DFT results

Calculations on the band of the Si-O stretch of OH bonded to Si (mixed with the motion of the slab's own bonds; the lower in wavenumber of 2 such; 4 modes per cell) at the reacting site before the step O-H* + SiMe3(NEt2) → O-SiMe2(NEt2)* + CH4 on amorphous SiO2 with 4.1 OH per nm² (1.5 nm² cell) with r2SCAN+rVV10 (remark: not checked against measurements; one small patch, and a learned potential made the glass) yield a surface-normal component of the infrared intensity per cell of 270 km/mol.
With DFT (PBEsol), we obtain for the band of the Mo-O stretch of O bonded to Mo (the higher in wavenumber of 2 such; one mode per cell) at the reacting site after the step O-H* + O-MoO2Cl* → (O)2MoO2* + HCl (earlier: MoO2Cl2 binds at O-H and loses Cl as HCl) on amorphous InGaZnO4 with 6.9 OH per nm² (1.2 nm² cell) (remark: not checked against measurements; one small patch, and a learned potential made the glass; the product may have lower forms; rough, from few k-points) an in-plane IR intensity per cell (x + y) of 43 km/mol.
With r2SCAN+rVV10, we obtain for the band of the antisymmetric C-H stretch of CH3 bonded to C (2 modes per cell) at the reacting site after the step Si-H* + Ru(EtCp)(dmpd) → Si-Ru(EtCp)* + Hdmpd (dmpd = 2,4-dimethylpentadienyl) on H-terminated Si(100)-(2×1) (one H per dimer atom) (1.2 nm² surface cell) (remark: not checked against measurements; the product may have lower forms) a surface-normal component of the infrared intensity per cell of 5.1 km/mol.
With rev-vdW-DF2, we obtain for the band of the rock of NH2 bonded to Si (mixed with the bend of NH bonded to two Si; the lower in wavenumber of 2 such; one mode per cell) at the reacting site before the step N-MoF5* + NH3 → N-MoF4(NH2)* + HF (earlier: MoF6 binds at N-H and loses F as HF; one surface proton had also moved) on β-Si$_{3}$N$_{4}$(0001) with 6.0 NH$_{2}$/nm² and 6.0 NH/nm² (1.5 nm² surface cell) (remark: not checked against measurements) a surface-normal component of the infrared intensity per cell of 0.3 km/mol.
Calculations on the band of the O-C stretch of CH3 bonded to O (one mode per cell) at the reacting site before the step OMe* + H* → MeOH (earlier: MeOH dissociates at a bond to H) on bare Ru(0001) surface (1.0 nm² surface cell) with r2SCAN+rVV10 (remark: not checked against measurements) yield a surface-normal component of the infrared intensity per cell of 57 km/mol.
Calculations on the band of the bend of OH bonded to two Hf (the lower in wavenumber of 2 such; 3 modes per cell) at the reacting site before the step O-H* + TiCl4 → O-TiCl3* + HCl on hydroxylated m-HfO$_{2}$($\bar{1}$11) with 2.3 terminal and 2.3 bridging OH groups per nm² (1.3 nm² surface cell) with DFT (PBEsol) (remark: not checked against measurements; rough, from few k-points) yield an in-plane IR intensity per cell (x + y) of 400 km/mol.
Calculations on the band of the umbrella of CH3 bonded to three Mo (mixed with the antisymmetric deformation of CH3 bonded to three Mo; one mode per cell) at the reacting site before the step Me* → CH2* + H* (earlier: Me is adsorbed alone) on bare Mo(110) surface (1.1 nm² surface cell) with r2SCAN+rVV10 (remark: not checked against measurements) yield a surface-normal component of the infrared intensity per cell of 18 km/mol.
Calculations on the band of the antisymmetric deformation of CH3 bonded to N (12 modes per cell) at the reacting site after the step S-H* + Hf(NMe2)4 → S-Hf(NMe2)3* + HNMe2 on 2×1-reconstructed (100) face of germanium with each row consisting of identically oriented SH–Ge–Ge–H dimers (1.3 nm² surface cell) with r2SCAN+rVV10 (remark: not checked against measurements; the product may have lower forms) yield a surface-normal component of the infrared intensity per cell of 23 km/mol.
Calculations on the band of the rock of CH2 bonded to C and Rh (one mode per cell) at the reacting site after the step ZnEt2 → ZnEt* + Et* on bare Rh(111) surface (1.0 nm² surface cell) with r2SCAN+rVV10 (remark: not checked against measurements; the product may have lower forms) yield a surface-normal component of the infrared intensity per cell of 0.2 km/mol.
Calculations on the band of the skeletal bend at CH bonded to two C and Ru (mixed with the antisymmetric Ru-C stretch of CH bonded to two C and Ru; 2 modes per cell) at the reacting site after the step RuCp2 → Ru(C5H5)* + C5H5* on bare Cu(111) (0.9 nm² cell) with DFT (PBEsol) (remark: not checked against measurements; the product may have lower forms) yield a surface-normal component of the infrared intensity per cell of 0.1 km/mol.